Calculations on WGe (P213) with HSE06 (remark: without LO-TO splitting) yield an ω_max(Γ) of 301 cm-1.